We ran r2SCAN+D3(BJ)-ATM on the (001) surface plane of silica (SiO2) in P2_1/c, #14 (12.3 Å thick film) and found that its conduction band minimum below the vacuum level is 2.2 eV. In the lab, SiO2 (amorphous) shows an electron affinity of 0.9 eV (298 K).

When K substituting for Sr (site 2 of 2) in Sr4Hf3ZrO12 in P-1 (1 in 8) is calculated with PBEsol (remark: doubtful: the moment doesn't fit the electron count, so bands are partly filled on this k-mesh), the net spin magnetisation per cell is 0.666 μB and the maximum site-projected spin moment is 0.051 μB.

When Rb2NaCrCl6 in Fm-3m is calculated with PBEsol+DMFT, the largest long-lived d-shell local moment in the paramagnetic state is 3.025 μB and the max. instantaneous d moment is 3.185 μB.

When the (101) surface plane of NbIr2 in I4_1/amd, #141 (7.7 Å thick film) is calculated with N12, the electron work function is 4.0 eV.

When the point defect V_As^× in CsH6AsC2Se2 in C2/c, #15 (supercell of 48 atoms) is calculated with r2SCAN, the theoretical widest DOS gap near the Fermi level EF is 1.103 eV and the theoretical E_gap (HOMO-LUMO) is 1.103 eV.

When N substituting for O (5-fold site) in Na2UO4 in Pbam (3.12% N) is calculated with HSE06 (remark: doubtful), the theoretical widest DOS gap near the Fermi level EF is 1.942 eV.

We ran r2SCAN+D3(BJ)-ATM on the point defect V_Hf^× in HfTiSi2O8 in C222, #21 (supercell of 48 atoms) and found that its net spin magnetisation per cell is 4 μB and its maximum site-projected spin moment is 0.954 μB.

We ran B1WC on Be3ZnTe2S2 in Cmm2, #35 and found that its cell volume per atom is 19 Å^3/atom.

We ran LDA on Cr3W3Os2S8 in P1, #1 (remark: doubtful: it includes the strain energy of another functional's geometry) and found that its heat of formation is -0.4 eV atom⁻¹.

When a 2D form of ZrMoS2Te2 in Cm, #8 (layer count 1) is calculated with rVV10 (remark: doubtful), the electron work function is 5.8 eV.

When the (110) surface plane of HfZr2CN2 in I4/mmm, #139 (9.1 Å thick film) is calculated with r2SCAN+D3(BJ), the electron work function is 2.4 eV.

We ran GW (G₀W₀@r2SCAN) on the (110) surface plane of SrSiAs2 in I-42d, #122 (7.5 Å thick film) and found that its theoretical E_gap is 2.5 eV.

When Au2Ag2Sn in C2/c, #15 is calculated with r2SCAN, the cell volume per atom is 19 Å^3/atom.

We ran PBEsol+DMFT on MnAsS4 in C2/m, #12 and found that its largest long-lived d-shell local moment in the paramagnetic state is 2.419 μB and its max. instantaneous d moment is 2.812 μB.

When CoNiCu2 in R-3m is calculated with HISS (remark: doubtful: the cells may be in different spin or electronic states, so their differences needn't come from the stated change), the density of states N(E) averaged over approximately EF ± 0.2 eV is 0.233 states/eV per atom, the spin polarisation in the vicinity of the Fermi level is -18.07 % and the maximum site-projected spin moment is 2.084 μB.

When the (001) surface plane of K2SnBr4 in C2/m, #12 (15.7 Å thick film) is calculated with HSE06, the specific surface energy is 0.1 J/m^2.

We ran r2SCAN on MgCdSSe in Pmc2_1, #26 and found that its cell volume per atom is 26 Å^3/atom.

When the (010) surface plane of LiTlZnSe2 in C2/m, #12 (6.2 Å thick film) is calculated with r2SCAN, the theoretical E_gap is 2.1 eV.

We ran PET-OMAD-S+D3(BJ) (machine-learned potential) on the point defect Bi_Se (site 5 of 5) in TiPt3S3Se5 in Cm, #8 (site fraction 1/10) and found that its substitution energy E_sub is 0.5 eV.

We ran PET-MAD-S 1.6 (machine-learned potential) on the (100) surface plane of Pd2PtGe2 in Cmc2_1, #36 (7.6 Å thick film) and found that its specific surface energy is 1.3 J/m^2.

When the point defect Ti_Ca in calcium fluoride (CaF2) in Fm-3m, #225 (site fraction 1/16) is calculated with r2SCAN, the net spin magnetisation per cell is 2 μB and the maximum site-projected spin moment is 1.610 μB.

We ran PBEsol+SOC on L12 TiPd3 in Pm-3m, #221 and found that its density of states N(E) averaged over approximately EF ± 0.4 eV is 0.833 states/eV per atom.

We ran PET-OMat-S (machine-learned potential) on KRuO3 in R-3m, #166 and found that its bulk modulus B is 61 GPa.

We ran r2SCAN on Na substituting for Rb in RbUO3 in Pm-3m (1 in 8) and found that its substitution energy E_sub is 0.6 eV.

When the (100) surface plane of Ta4Ga2N in Pbam, #55 (7.2 Å thick film) is calculated with HSE12s, the theoretical E_gap is 0.0 eV.

When TiP2O6F2 in P-3 is calculated with rVV10, the cell volume per atom is 13 Å^3/atom.

We ran MACE-MPA-0 (machine-learned potential) on Al2In2AsSb3 in C2, #5 and found that its isotropic shear modulus μ (Hill approximation) is 21.46 GPa, its VRH-averaged elastic modulus E is 56.02 GPa, its largest normal-mode wavenumber at the simulation cell's Brillouin-zone center is 310.5 cm⁻¹, its mixing enthalpy with respect to I-42m In4AsSb3 and I-42m Al4AsSb3 is -0.597 meV atom⁻¹, its VRH Poisson's ratio is 0.305 and its theoretical Vickers hardness (Hv, empirical model) is 3.241 GPa.

When the point defect Ag_Ti in cubic Laves phase TiCr2 (dopant: Ag, 25%) is calculated with PBEsol, the density of states N(E) averaged over approximately EF ± 0.4 eV is 1.040 states/eV per atom.

We ran PBEsol+D3 on a 2D form of Sn2GeSe6 in C2/m, #12 (layer count 1) and found that its conduction band minimum below the vacuum level is 5.3 eV.

When Bi2OSF2 in Pmc21 is calculated with PBEsol, the min. optical phonon freq. at Γ (imag. as negative) is -26.68 cm⁻¹.

We ran BEEF-vdW on the point defect Fe_In in pyrochlore-type indium disilicate (site fraction 1/8) and found that its net spin magnetisation per cell is 5 μB and its maximum site-projected spin moment is 3.967 μB.

When the point defect Pd_Au in AuCu2Zn in I4/mmm, #139 (site fraction 1/8) is calculated with r2SCAN, the cell length a is 3.786 Å, the lattice constant c is 7.515 Å, the mean distance between the dopant and its 12 nearest neighbours is 2.642 Å and the lattice volume change on a per-atom basis is -0.651 %.